First-principles data

Al1 As1, C incorporated on the As sublattice (CAs), each chemical potential set to the energy per atom of the pure element; rev-vdW-DF2 with HSE06 band edges (remark: not checked against measurements); formation energy for EF in the middle of the band gap: 1.58 eV; preferred defect charge q with the electron chemical potential at mid-gap: -1 e